Computed values

With r2SCAN+U, we obtain for LiMn(CO₃)₂ (space group #2) a shear modulus μ of 45 GPa and a modulus of elasticity of 113 GPa.